Simulation summary

adsorbate-free TiN(100) versus a-Si3N4 with coverages of 4.3 NH2 nm⁻² and 4.3 NH nm⁻², initial uptake of bis(cyclopentadienyl)ruthenium after the inhibitor aniline (100 Pa; a full layer wherever it stays), precursor at 10 Pa by transition-state theory on r2SCAN+rVV10 (no better than guessing on published processes) (remark: this method missed its lab check on sticking probabilities; first steps on ideal surfaces, not a film's selectivity; one patch of a glass that a learned potential made; the slab has a lower form; this approach missed its lab check on selectivity; uptake on TiN(100) may be too low) -> log10 of the uptake rate on TiN(100) over that on Si3N4 at 150 °C -16.9, log10 of the uptake rate on TiN(100) over that on Si3N4 at 250 °C -13.5, log10 of the uptake rate on TiN(100) over that on Si3N4 at 350 °C -11.1